Task: estimate the rev-vdW-DF2 result for the reaction NiI* → Ni* + I* on Ni/Si-terminated NiSi(111) (remark: this method puts whole depositions too far uphill).
Answer: energy of reaction with all species adsorbed separately 0.10 eV